First-principles data

[PBEsol] SiGe [P3m1], neutral missing silicon atom (site 1 of 4), 32-atom supercell: calculated energy of the lowest unoccupied state relative to the highest occupied state = 0.000 eV